Calculated properties

At the HSE06-D3(BJ)//r2SCAN+rVV10 with a ωB97M-V cluster correction level, the etch step (*O)SiF3 + MeOH(g) → *OH + SiF3(OCH3)(g) (MeOH breaking the last Si-O back bond; once the site has reacted with 1 HF) on hydroxylated α-quartz SiO2(0001) (9.7 geminal silanols/nm²) (simulation cell of 1.44 nm²) (remark: not checked against measurements; a better way to the gas may need less) shows a desorption energy of the gas-phase product of 0.35 eV.
According to one-shot HSE06 on r2SCAN+rVV10 orbitals and geometries, a freestanding (10-10)-oriented film of wurtzite ZnO (P63mc, 6 cation layers thick) (2×1 cell, with 1 × (O replaced by 2 Cl) on each face per 34 Å² cell) (remark: not checked against measurements) has a surface energy per unit area (mean of both faces, relative to the crystal and free HCl and H2O at 0 K) of -0.03 J m-2, an energy relative to the bulk wurtzite (P63mc) phase and free HCl and H2O at 0 K of -4.9 meV per cation, a total-energy change per oxygen atom of the bare film replaced by 2 Cl, with uptake of HCl and release of H2O (exothermic if negative) of -2.174 eV and a Δ(E_vac − E_VBM) relative to the bare film (bulk VBM, mean of the two faces) of 0.89 eV.
At the HSE06 on r2SCAN geometries level, a Zn atom (bonded to 4 O; 3.57 Å from the defect) at an O vacancy holding one H (charge -1; as H on metal; the missing O was bonded to 2 In and 1 Ga; nearest metals Ga at 1.8 Å, In at 2.2 Å, In at 2.4 Å, Ga at 3.4 Å and Zn at 3.5 Å) in amorphous In-Ga-Zn-O (In:Ga:Zn = 3:1:2) (remark: such values missed their lab check; a learned potential made the glass; it may ionize in a larger cell; metals trap two of the electrons, and in HSE06 such forms are almost never as stable as charge +1; the sign means little, as η is near 1) shows a ⁶⁷Zn quadrupole coupling constant (C_Q) of -17.4 MHz.
At the DFT-PBEsol level, (0001) cleavage through a layer of substitutional Fe on Co sites in Co (P63/mmc) (Γ_Fe = 4.78 nm⁻² (1 per 4 primitive 2D cells), cell charge q = 0, cleaved between atomic planes spaced by 1.98 Å) shows a largest site magnetic moment with the two halves pulled rigidly apart by 0.25 Å of 2.57 μ_B, a largest site magnetic moment with the two halves pulled rigidly apart by 0.45 Å of 2.62 μ_B, a largest site magnetic moment with the two halves pulled rigidly apart by 0.55 Å of 2.64 μ_B, a largest site magnetic moment with the two halves pulled rigidly apart by 0.65 Å of 2.65 μ_B, a largest site magnetic moment with the two halves pulled rigidly apart by 0.9 Å of 2.67 μ_B and a largest site magnetic moment with the two halves pulled rigidly apart by 1.4 Å of 2.68 μ_B.
According to ωB97M-V//ωB97X-D3(BJ), the electron-induced loss of a singly charged chlorine cation from gas-phase TaCl(NH2) leaving neutral Ta(NH2) and 2 free electrons (remark: not checked against measurements; a ground state's spin is unsure; spin-contaminated) has a thermodynamic threshold energy at 0 K of 18.01 eV.
According to B2GP-PLYP-D3(BJ)//ωB97X-D3(BJ), the gas-phase electron-impact dissociative ionization e + MoF2Cl3 → MoF2Cl2⁺ + Cl + 2e (remark: not checked against measurements) has a thermodynamic threshold energy at 0 K of 11.31 eV.
At the r2SCAN+rVV10 level, a full inhibitor layer of diethyl disulfide (bound by Et2S2 → 2 C2H5S*) on bare (110) face of molybdenum (supercell area 1.54 nm², surface density 2.6 molecules per nm²) (remark: this method missed its lab check on layers' densities and losses) shows an average ΔE of reaction per molecule of -5.39 eV and a ΔE_rxn for re-adsorbing the most weakly bound molecule of -4.63 eV.
At the RPBE//r2SCAN+rVV10 level, an originally bare rutile-type TiO2(110) slab with 5.2 O nm⁻² removed and 2 F added in place of each (surface area of 1.15 nm² per cell) (remark: sensitive to the slab's thickness) shows a ΔV_vac relative to the unmodified surface, referenced to the bulk-like potential in the slab interior of 1.67 eV.
According to ωB97M-V//ωB97X-D3(BJ), the reaction ClF2⁺(g) → ClF(g) + F⁺(g) (remark: not checked against measurements) has an energy of dissociation at 0 K of 7.48 eV.
At the rev-vdW-DF2 level, C2H2 on Ir(111) precovered with 0.25 ML O in fcc sites, (2×2) cell (0.98 intact molecules per nm²) (remark: not checked against measurements; a bond of the surface opens) shows a binding energy to the surface (negative if bound) of -2.92 eV.
According to PBEsol at r2SCAN's lattice, oxygen-site carbon adjacent to hydrogen in an interstitial position in bixbyite In2O3 (charge +1, C1 symmetry, local vibrational mode: the highest of 6, mainly a stretch of C-H) has a ν_harm of 2760 1/cm.
At the r2SCAN+rVV10 level, the polar Pca2₁ phase of HfO2 with 3.12 cat.% Si (zero external stress, single Hf31SiO64 SQS cell, concerted ferroelectric switching via tetragonal geometry) (remark: this method missed its lab check; real films switch at far lower fields) shows a homogeneous-switching coercive field from the path's steepest slope, forward of 11.5 MV/cm and an intrinsic Ec from the steepest slope of the path (backward) of 11.3 MV/cm.
According to rev-vdW-DF2, the reaction Pt(MeCp)(CH3)3(g) + SiH2I2(g) → PtSi(s) + cyclo[C(CH2)CHCHCHCH](g) + 3/2 C2H4(g) + 2 H2(g) + 2 HI(g) (remark: this method missed its lab check, putting depositions too far uphill) has an electronic contribution to the reaction energy of 1.42 eV, a reaction free energy at 200 °C with each gas at 1 bar of -1.84 eV, a reaction free energy at 300 °C with each gas at 1 bar of -2.39 eV and a reaction free energy at 400 °C with each gas at 1 bar of -2.95 eV.
At the DFT (r2SCAN) level, an In atom (bonded to 5 O; 2.03 Å from the defect) at an O vacancy (charge 0; the missing O was bonded to 4 In; nearest metals In at 2.0 Å, In at 2.1 Å, In at 2.3 Å, In at 2.4 Å and In at 3.5 Å) in amorphous indium zinc oxide with an atomic In:Zn ratio of 5:1 (remark: such values missed their lab check, which had only other elements; a learned potential made the glass; it may ionize in a larger cell) shows a ¹¹⁵In NQCC (C_Q) of 235 MHz and a quadrupolar asymmetry of 0.19.
According to harmonic transition-state theory on rev-vdW-DF2, the reaction SiI2CH2CHCH2* → SiICH2CHCH2* + I* on Ni/Si-terminated NiSi(010) (axes b < a < c) (remark: this method missed its lab check on barriers) has a 200 °C forward rate constant, log10(k/s⁻¹) of 10.3, a 300 °C forward rate constant, log10(k/s⁻¹) of 10.7, a 400 °C forward rate constant, log10(k/s⁻¹) of 10.9 and a common logarithm of the rate constant of the back reaction in s⁻¹ per site, at 300 °C and unit coverages of 7.4.
At the HSE06 on r2SCAN geometries level, an H atom (neighbours In at 1.69 Å (which has 4 O); nearest O at 2.56 and 2.70 Å; H at 2.24 Å) at an O vacancy holding two H (charge 0; as two H on metals; the missing O was bonded to 2 In and 1 Ga; nearest metals In at 2.0 Å, Ga at 2.0 Å, In at 2.9 Å, Ga at 3.6 Å and Ga at 3.9 Å) in amorphous InGaZnO4 (a-InGaZnO4) (remark: such values missed their lab check, which had only other elements; a learned potential made the glass; includes a lasting rearrangement of the glass) shows a ²H QCC (C_Q) of 0.065 MHz and a quadrupolar asymmetry of 0.04.
According to rev-vdW-DF2, C* on Al-terminated RuAl(100) (lowest-energy site at a coverage of 1.4 C/nm²) has a lowest of the three C normal-mode frequencies in a rigid host of 405 1/cm, a middle of the three vibrational frequencies of C (host atoms fixed) of 491 1/cm and a C local vibrational mode (LVM) frequency, highest of three, host frozen of 493 1/cm.
At the DFT (r2SCAN) level, interstitial oxygen in amorphous indium gallium zinc oxide (In:Ga:Zn = 4:1:1) (charge -1, with O bonded to Ga at 1.91 Å, Zn at 2.14 Å, In at 2.30 Å) (remark: a learned potential made the glass; a lower form of another sort isn't counted) shows a net charge on that O (Bader partitioning) of -0.85 e.
According to HSE06-D3(BJ)//r2SCAN+rVV10, the etch step (*Si)3CH + HF(g) → (*Si)2CH2 + *SiF (HF breaking the C-Si back bond) on 4H-SiC(000-1), with one H on each top C atom (0.98 nm² cell) (remark: on the hexagonally stacked one of this polytype's two terraces) has a calculated energy gap Eg of the thin slab with its surface states prior to the reaction of 3.52 eV, a position of the slab's highest filled level prior to reaction, with the vacuum level set to zero of -4.45 eV and a lowest unoccupied orbital energy of the initial slab on the absolute vacuum scale of -0.93 eV.
At the hybrid DFT (HSE06) level, a substitutional gallium dopant adjacent to a substitutional indium dopant in diamond cubic Si (Fd-3m) (most stable configuration of each charge state) (remark: the pair may not be bound) shows a lowest principal value of the force dipole tensor at defect charge q = -2, Fermi level at the top of the valence band (positive when it dilates the crystal) of 8.5 eV, a middle eigenvalue of the elastic dipole tensor, charge state -2, EF at the valence band maximum (positive for lattice expansion) of 9.1 eV and a maximum principal elastic dipole, charge -2, EF − E_VBM = 0 (positive for expansion) of 9.1 eV.
At the ωB97M-V/SMD//B3LYP-D4 with 12 explicit outer waters and a learned potential's vibrations level, the aqueous conversion of [TiO(C2H3O2)(OH)3(H2O)]²⁻ (octahedral, singlet, ligand bound by 1 carboxyl O) to [TiO(C2H3O2)(OH)3]²⁻ (square pyramidal, singlet, ligand bound by 1 carboxyl O) (balanced by liquid water; ligand, in any protonation state: acetate) (remark: not checked against measurements; unsure by about 10 kJ/mol) shows a ΔG°(25 °C) of 14.0 kJ mol⁻¹.
According to DFT (r2SCAN), oxygen-site selenium in β-Ga2O3 (3-fold O site (2 Ga_oct neighbors), q = 0) has a Se displacement from the ideal lattice site of 0.48 Å.
According to ωB97M-V//ωB97X-D3(BJ), the gas-phase dissociation GaMe2(NEt2) → GaMe(NEt2) + CH3 (remark: not checked against measurements) has a bond dissociation energy D_0 of 3.31 eV.
At the RPBE level, Rh (Fm-3m) (in tension along [111], other stresses relaxed) (remark: past the first instability in r2SCAN) shows a true stress at 25% elongation of 33.5 GPa.
At the PBE0-D3(BJ)//ωB97X-D3(BJ) level, the electron-induced loss of a singly charged hydrogen cation from gas-phase SiH3Br leaving neutral SiH2Br and 2 free electrons (remark: not checked against measurements) shows a thermodynamic threshold energy at 0 K of 17.29 eV.
At the ωB97M-V/SMD//B3LYP-D4 level, the aqueous cleavage of the Si-N bond of SiF3-NH2 (a cluster model of silicon nitride) by OH⁻ (3 further explicit waters, etchant at 1 mol/L, associative path) (remark: this method missed its lab check; ωB97M-V's Si-N barriers are far below those from measured etch rates) shows a Gibbs free energy barrier at 25 °C (largest rise from the reactants or any preceding minimum) of 39.6 kJ mol⁻¹, a decadic logarithm of the Eyring–Polanyi rate per bond in s⁻¹ at 25 °C with etchant at 1 mol dm⁻³ of 5.9 and an Eyring log(k2/M⁻¹ s⁻¹) per bond at 25 °C and infinite dilution of 5.9.
At the DFT (LDA) level, antipolar orthorhombic Pbca ZrO2 with cation fractions of 3.12% yttrium and 3.12% niobium (zero stress, one Zr30YNbO64 special quasirandom structure (SQS)) (remark: not checked against measurements) shows a relative energy (polar Pca2_1 phase = 0) of -13.7 meV per formula unit.
At the r2SCAN+rVV10 level, a single O2 molecule on freestanding graphene with a pore formed by removing one six-carbon ring and substituting N for the 6 edge atoms (saddle-point configuration for penetration) shows a centre-of-mass distance to the sheet's mid-plane of 0.01 Å, a lateral COM distance from the defect centre of 0.00 Å, an acute angle between the molecule's axis and the sheet's normal of 0 degrees, a q_Bader(molecule) of 0.00 e, a minimum distance between O of the molecule and N of the sheet of 2.91 Å and a O-O bond length in the molecule of 1.213 Å.
According to PBE0-D3(BJ)//ωB97X-D3(BJ), the gas-phase dissociation InMe2I → InMe2 + I (remark: not checked against measurements) has a bond dissociation energy D_0 of 3.19 eV.
At the transition-state theory on HSE06-D3(BJ)//r2SCAN+rVV10 level, the reaction O-H* + Ru(tmm)(CO)3 → O-Ru(CO)3(tmm·H)* (Ru(tmm)(CO)3 = tricarbonyl(trimethylenemethane)ruthenium) at a full inhibitor layer of bis(dimethylamino)dimethylsilane (bound by SiMe2(NMe2)2 + H* → SiC4H12N* + C2H7N; 2.0 per nm²) on β-Si3N4(0001) with 6.0 OH and 6.0 NH per nm² (1.50 nm² cell, gas at 10 Pa) (remark: not checked against measurements; a structure isn't fully relaxed; from a constrained structure, not a true saddle; the final products' energy is unknown; the slab has a lower form; with estimated vibrations) shows a log10 of the site-normalised net rate (s⁻¹) at 150 °C, parallel reactions not considered of -45.9, a log10 of the site-normalised net rate (s⁻¹) at 250 °C, parallel reactions not considered of -37.3 and a log10 of the site-normalised net rate (s⁻¹) at 350 °C, parallel reactions not considered of -31.4.
According to harmonic transition-state theory on rev-vdW-DF2, the bond scission of adsorbed RuO3(OH) that gives RuO4* and H* on ruthenium (0001) (remark: this method missed its lab check on barriers) has a 200 °C forward rate constant, log10(k/s⁻¹) of 5.0, a 300 °C forward rate constant, log10(k/s⁻¹) of 6.4, a 400 °C forward rate constant, log10(k/s⁻¹) of 7.4 and a common logarithm of the rate constant of the back reaction in s⁻¹ per site, at 300 °C and unit coverages of 5.1.
At the r2SCAN+rVV10 level, one Rh atom on free-standing monolayer 1H-MoTe2 with two Te vacancies, one in each face and as close as they can be (at its deepest site) shows a normal distance to the central plane of the 2D layer of 0.44 Å, a Bader charge on the Rh atom of -0.60 e, a Hirshfeld spin moment of Rh of 0.22 μ_B, a net magnetic moment (spin) of 1 μ_B and a nearest-neighbor Rh–Mo distance of 2.38 Å.